{"formula": "neutral O atom interacting with a neutral Hf atom in vacuum", "case": "head-on approach along the lowest potential curve found, at the stated c.m. energy", "xc": "scalar-relativistic CCSD(T)", "remark": "not checked against measurements; lacks spin-orbit coupling, which matters here", "classical turning point at 1 eV [Å]": 1.301, "classical turning point at 3 eV [Å]": 1.271, "classical turning point at 10 eV [Å]": 1.192, "classical turning point at 30 eV [Å]": 1.058, "classical turning point at 100 eV [Å]": 0.859}
{"formula": "gas-phase elimination of an atomic bromine anion from SbOBr⁻ to leave SbO", "xc": "ωB97M-V//ωB97X-D3(BJ)", "remark": "not checked against measurements", "E_diss at 0 K [eV]": 1.58}
{"formula": "α-cristobalite SiO2(101) with 4.9 Q³ silanols/nm²", "case": "O atom (in ClH3MoO3; bonded to H and Mo; donating an H bond to O) of the adsorbed product of the step O-MoCl2(OH)2* + H2O → O-MoCl(OH)3* + HCl (earlier: MoCl5 binds at O-H and loses Cl as HCl, then H2O replaces the grafted group's Cl with OH, releasing HCl (twice)), surface coverage 0.61 nm⁻²", "xc": "r2SCAN ΔSCF on r2SCAN+rVV10 geometries", "remark": "not checked against measurements; the product may have lower forms", "E_B(O 1s) − E_B(O 1s of O bonded to 2 H in gas-phase H2O) [eV]": -2.55, "O 1s CLS in the initial-state approximation, relative to O bonded to 2 H in an isolated H2O molecule [eV]": 1.04, "screening term in ΔE_B(O 1s) relative to O bound to 2 H in H2O(g) [eV]": -3.59}
{"formula": "Pb-doped, O-deficient anatase TiO2 (1 Pb_Ti + 1 V_O in 8 f.u.)", "case": "most stable configuration found, fully relaxed cell, Cm symmetry, parent anatase axes a ≤ b", "xc": "PBEsol", "remark": "not checked against measurements; the anatase cell is partly reconstructed; an anion lies between two sites, so this means little; the cell is polar, so this may be a frozen ferroelectric's response; includes local shifts around the defects", "P_ion (formal charges) [μC cm⁻²]": 38.6}
{"formula": "α-Al2O3", "sg": "R-3c, No. 167", "case": "substitutional phosphorus impurity at the aluminum site, net charge 0 e", "xc": "r2SCAN", "O Bader charge (mean of 3 atoms, 1.7 Å from defect centre) [e]": -1.61, "O Bader charge (mean of 3 atoms, 2.4 Å from defect centre) [e]": -1.61, "Bader partial charge q on one aluminum atom lying 2.8 Å from the defect center [e]": 2.52, "Al Bader charge (mean of 3 atoms, 2.9 Å from defect centre) [e]": 2.51, "O Bader charge (mean of 3 atoms, 3.1 Å from defect centre) [e]": -1.67, "Al Bader charge (mean of 2 atoms, 3.2 Å from defect centre) [e]": 2.51}
{"formula": "elementary step SiH4(ads) + Cl(ads) → SiH3(ads) + HCl(ads) on C54-TiSi2(111) with Si termination", "xc": "r2SCAN+rVV10//rev-vdW-DF2", "remark": "the same calculation in rev-vdW-DF2 missed its lab check; a pose with a barely broken bond is lower", "reaction barrier referenced to the separately adsorbed reactants [eV]": 0.96}
{"formula": "the reaction RhCl(PF3)* → RhCl* + PF3* on Rh(111)", "xc": "optB88-vdW//rev-vdW-DF2", "remark": "the same calculation in rev-vdW-DF2 missed its lab check", "intrinsic activation energy of the surface step, from the adsorbed reactant [eV]": 0.46}
{"formula": "Ru", "sg": "P63/mmc", "case": "Ta on Ru's site at the top of the slip by 1/3[1-100] on (0001)", "xc": "r2SCAN", "Bader charge of Ta at the site nearest the fault plane [e]": 1.37, "shortest interatomic distance from Ta at the site adjacent to the fault plane (closest site) [Å]": 2.659, "Bader charge on Ta in the bulk-like region far from the fault [e]": 1.40, "nearest-neighbor distance of Ta far from the fault [Å]": 2.676, "ΔV_rel at a site remote from the fault plane [Å^3]": 4.1}
{"formula": "H/Si(100)-(2×1) at 1 ML coverage (one H on each dimerized Si)", "case": "band of the symmetric C-H stretch of CH3 bonded to C (one mode per cell) at the reacting site after the step Si-H* + Si(nPr)Cl3 → Si-Si(nPr)Cl2* + HCl, 1.2 nm² per periodic cell", "xc": "rev-vdW-DF2", "remark": "the product may have lower forms", "harmonic normal-mode frequency [cm⁻¹]": 2935}
{"formula": "fluorite-type NbH2", "sg": "Fm-3m, No. 225", "case": "relaxed using the r2SCAN functional", "xc": "r2SCAN + SOC", "product of bulk resistivity and electron mean free path, ρ₀λ, for constant mean free path [×10⁻¹⁶ Ω m²]": 8.19}
{"formula": "Pca2₁ Hf0.5Zr0.5O2 with 6.25% Ce on the cation sites", "case": "(001) film, +3% biaxial strain, Hf15Zr15Ce2O64 SQS cell, single domain, axis 1 = long axis, axis 3 ∥ P (fluorite reference)", "xc": "r2SCAN+rVV10", "clamped-ion term e33^(0) [C/m²]": 0.56, "internal-relaxation part of the piezoelectric stress coefficient e33 [C/m²]": -3.21, "unrelaxed-ion elastic constant C33 [GPa]": 401}
{"formula": "a-InGaZnO (In:Ga:Zn = 1:3:2)", "case": "In atom (neighbours O at 2.05, 2.08, 2.14 and 2.28 Å; nearest metal Ga at 2.87 Å; 5.02 Å from the defect) at an O vacancy holding one H (charge 0; as H on metal; the missing O was bonded to 2 Ga and 1 Zn; nearest metals Ga at 1.9 Å, Zn at 1.9 Å, Ga at 2.5 Å, Ga at 3.2 Å and In at 3.4 Å)", "xc": "r2SCAN", "remark": "not checked against measurements; a learned potential made the glass; this method's Ga and In couplings were 30 to 70% too small in two measured radicals; the isotropic part lacks core polarization; this form is never the stable one in HSE06", "isotropic part of the ¹¹⁵In hyperfine tensor [MHz]": 2014, "principal hyperfine parameter A_ii of ¹¹⁵In (smallest in magnitude) [MHz]": 1960, "middle eigenvalue of the In-115 hyperfine matrix (ordered by magnitude) [MHz]": 1969, "principal ¹¹⁵In hyperfine coupling constant of greatest magnitude [MHz]": 2114}
{"formula": "amorphous Si3N4 with 4.3 NH2 and 4.3 NH per nm²", "case": "reaction [C4H10N]H* + RuO4 → [C4H10N]ORuO2(OH)* at a full inhibitor layer of butylamine (bound by BuNH2 → C4H11N*; 1.7 per nm²), 1.16 nm² cell", "xc": "r2SCAN+rVV10", "remark": "not checked against measurements; its edge-sharing tetrahedra may be unusually reactive; one patch of a glass that a learned potential made; the slab has a lower form", "ΔE_TS (vs. separated reactants) [eV]": -0.28, "energy of the adsorbed products relative to the separated reactants [eV]": -2.32}
{"formula": "aqueous reaction H3PO4 + Nb(O)(OH)2(NHNb(O)(OH)2) → P(O)(OH)2(ONb(O)(OH)2) + Nb(O)(OH)2(NH2)", "case": "pure water as a continuum only, non-dissociated solutes at 1 mol/L", "xc": "r2SCAN-D4/SMD//B3LYP-D4", "remark": "checked against only a few measurements", "Gibbs free energy change for the reaction at 25 °C [kJ/mol]": -67.3}
{"formula": "CHCHC(CHC)CHCH(ads) → CHCHC(CHC)CHC(ads) + H(ads) on the Ni(111) surface", "xc": "RPBE//rev-vdW-DF2", "remark": "not checked against measurements", "reaction energy for separately adsorbed reactants and products [eV]": 0.02}
{"formula": "near-interfacial O_i defect in an a-HfO2/a-InGaZnO4 stack", "case": "1.4 Å from interface 1 in a-InGaZnO4, bonded to 1 O for q = +2 and to 1 Ga + 3 Zn for q = -2", "xc": "TASK", "remark": "one site in one model; the glass itself may hold the carrier; includes a wider rearrangement of the stack; the defect moves or rebonds away from this site; not converged with the cell's size; the same calculation in HSE06 missed its lab check", "ε(+2/0) − E_VBM, a-InGaZnO4 [eV]": 0.51}